Computed values

Task: estimate the vdW-DF2 result for Cu substituting for Pd (4-fold site) in La2Pd3AgP4 in C222 (1 in 9).
Answer: substitution energy 0.59 eV

Task: estimate the PBEsol result for a neutral barium monovacancy (V_{Ba}) in In2BaO4 in Fd-3m (28-atom host supercell).
Answer: net spin moment of the cell 1.999 μB and largest spin moment on one atom 0.366 μB